DFT results

formula, space group, case, theory, result
In2AuAg, No. 123, at a pressure of 10 GPa, r²SCAN-L, density of electronic states g(E) within roughly 0.2 eV on either side of the Fermi level 0.269 states/eV per atom
MoHf2SiC4, No. 156, uniaxially strained by +2.25% along [1-100], r2SCAN, density of electronic states g(E) within roughly 0.2 eV on either side of the Fermi level 0.278 states/eV per atom; strain energy per atom 4.223 meV/atom; applied uniaxial stress (σ > 0 for tension) 4.359 GPa
Al2WTi3, No. 123, -, LDA, density of electronic states g(E) within roughly 0.2 eV on either side of the Fermi level 0.683 states/eV per atom
Ti2ZrSe6, No. 148, "(0001) biaxial strain, ε = +1.5%", optB86b-vdW, density of electronic states g(E) within roughly 0.2 eV on either side of the Fermi level 0.253 states/eV per atom
AuTi3N, No. 221, "(001) biaxial strain, ε = +1%", MS1, density of electronic states g(E) within roughly 0.2 eV on either side of the Fermi level 0.593 states/eV per atom; spin polarization near EF 45.71 %; largest atomic spin magnetic moment 0.374 μ_B; strain energy per atom -0.394 meV/atom; average of the two in-plane principal stresses (tension taken as positive) 1.849 GPa
Ru2HfSb, No. 123, -, PBEsol, density of electronic states g(E) within roughly 0.2 eV on either side of the Fermi level 0.382 states/eV per atom; average Fermi velocity 4.307 10⁵ m/s; GH 86.53 GPa; Hill-averaged Young's modulus 228.6 GPa; elastic constant C11 303.8 GPa; elastic constant C12 161.4 GPa
InTi2B6, No. 166, -, r2SCAN, density of electronic states g(E) within roughly 0.2 eV on either side of the Fermi level 0.197 states/eV per atom
VNb2C3, No. 164, -, r2SCAN, "density of electronic states g(E) within roughly 0.2 eV on either side of the Fermi level 0.416 states/eV per atom; ħω_p (directional average) 5.644 eV; bare in-plane plasma frequency ωp,ab 5.658 eV; intraband plasma frequency ωp (E ∥ c) 5.616 eV; direction-averaged ρλ 8.736 10⁻¹⁶ Ω m²; ρλ figure of merit for basal-plane transport 8.671 10⁻¹⁶ Ω m²"